Simulation summary

[DFT (PBEsol)] Ag2HgGeS2Se2 [Fmm2]: minimum optical phonon frequency ω_min at the Γ point (imaginary modes negative) = 16.27 cm⁻¹
[r²SCAN+D3(BJ)] NbSn2PtS8 [P2/m] (remark: without LO-TO splitting): top zone-centre optical mode = 338 cm⁻¹
[HISS] Rb2Pb2S3 [C2/m]: calculated bandgap energy = 2.1 eV
[DFT (PBEsol)] LaLuV2O8 [I-4m2], +1% biaxial strain in the (001) plane, other dimensions held: ε(0) = 14